DFT results

According to DFT (r2SCAN), PbCuGd [P63mc] has a bulk resistivity times mean free path along the axis where the product is largest of 129 ×10⁻¹⁶ Ω m².

According to DFT (r2SCAN), Au2Pd2Mg3 [C2/m] has a bulk resistivity times mean free path along the axis where the product is largest of 11.5 ×10⁻¹⁶ Ω m².

At the DFT (r2SCAN) level, Nb4InC2P [P-6m2] shows a bulk resistivity times mean free path along the axis where the product is largest of 25.5 ×10⁻¹⁶ Ω m².

According to DFT (r2SCAN), Rh2YBa3O9 [P-3m1] has a bulk resistivity times mean free path along the axis where the product is largest of 60.7 ×10⁻¹⁶ Ω m² and a degree of spin polarization of the current of -100 %.

At the DFT (r2SCAN) level, La3Ni2Rh2Si4 [Immm] shows a bulk resistivity times mean free path along the axis where the product is largest of 35.8 ×10⁻¹⁶ Ω m².

According to DFT (r2SCAN), Zn3Pt2Zr2 [C2/m] has a bulk resistivity times mean free path along the axis where the product is largest of 17.1 ×10⁻¹⁶ Ω m².

According to DFT (r2SCAN), Hf2ScCaN4 [Imma] has a bulk resistivity times mean free path along the axis where the product is largest of 19.5 ×10⁻¹⁶ Ω m².

At the DFT (r2SCAN) level, Nb4Ge2CN [P-3m1] shows a bulk resistivity times mean free path along the axis where the product is largest of 14.6 ×10⁻¹⁶ Ω m².

At the DFT (r2SCAN) level, RuPt2 [I4/mmm] shows a bulk resistivity times mean free path along the axis where the product is largest of 9.10 ×10⁻¹⁶ Ω m².

According to DFT (r2SCAN), Al4AuPtY2 [Amm2] has a bulk resistivity times mean free path along the axis where the product is largest of 50.7 ×10⁻¹⁶ Ω m².

At the DFT (r2SCAN) level, Bi3PtPd12 [P4/mmm] shows a bulk resistivity times mean free path along the axis where the product is largest of 50.6 ×10⁻¹⁶ Ω m².

According to DFT (r2SCAN), Rh2Ni2GeSi [P4mm] has a bulk resistivity times mean free path along the axis where the product is largest of 11.6 ×10⁻¹⁶ Ω m².

At the DFT (r2SCAN) level, MnPd5Zn6 [Immm] shows a bulk resistivity times mean free path along the axis where the product is largest of 20.8 ×10⁻¹⁶ Ω m² and a degree of spin polarization of the current of 43 %.

At the DFT (r2SCAN) level, Y6NiGa2 [P-62m] shows a bulk resistivity times mean free path along the axis where the product is largest of 71.4 ×10⁻¹⁶ Ω m² and a degree of spin polarization of the current of 6 %.

According to DFT (r2SCAN), AlCuPt2La [I-4m2] has a bulk resistivity times mean free path along the axis where the product is largest of 19.0 ×10⁻¹⁶ Ω m².

According to r2SCAN+rVV10, Nb2Te [P4/nmm] has a bulk resistivity times mean free path along the axis where the product is largest of 34.2 ×10⁻¹⁶ Ω m².

At the DFT (r2SCAN) level, WTi [Pmma] shows a bulk resistivity times mean free path along the axis where the product is largest of 52.8 ×10⁻¹⁶ Ω m².

At the DFT (r2SCAN) level, Y2Pd3Zn [P63/mmc] shows a bulk resistivity times mean free path along the axis where the product is largest of 22.0 ×10⁻¹⁶ Ω m².

According to r2SCAN+rVV10, La2SeS [P4/mmm] has a bulk resistivity times mean free path along the axis where the product is largest of 12.2 ×10⁻¹⁶ Ω m².

At the DFT (r2SCAN) level, Y3P2 [Pnma] shows a bulk resistivity times mean free path along the axis where the product is largest of 77.5 ×10⁻¹⁶ Ω m².

According to DFT (r2SCAN), CuNi3 [R-3m] has a bulk resistivity times mean free path along the axis where the product is largest of 6.99 ×10⁻¹⁶ Ω m² and a degree of spin polarization of the current of 32 %.

At the DFT (r2SCAN) level, Ga2Pd8Ge [C2/m] shows a bulk resistivity times mean free path along the axis where the product is largest of 20.5 ×10⁻¹⁶ Ω m².

According to DFT (r2SCAN), Ga3Cu8Mg [P3m1] has a bulk resistivity times mean free path along the axis where the product is largest of 19.6 ×10⁻¹⁶ Ω m².

At the DFT (r2SCAN) level, Zr6ZnN4 [Cmcm] shows a bulk resistivity times mean free path along the axis where the product is largest of 44.4 ×10⁻¹⁶ Ω m².